Computed values

B diffusion along the coincidence interface of Rh(111) with bcc Ta(110), 6:5 coincidence cell, rotation angle 19.5°, Ta strained by -0.4% and -2.4% by GGA-PBEsol (remark: the same calculation in r2SCAN missed its lab check; an idealized interface) => relative energy of substitutional B, referenced to the most stable B state there 0.79 eV, energy difference between interstitial B and the most stable state of B there 0.00 eV
B diffusion along the symmetrical [1-10] tilt boundary (Σ = 3, (112) boundary plane) in face-centred cubic Ir by GGA-PBEsol (remark: the same calculation in r2SCAN missed its lab check) => relative energy of substitutional B, referenced to the most stable B state there 1.14 eV, energy difference between interstitial B and the most stable state of B there 0.00 eV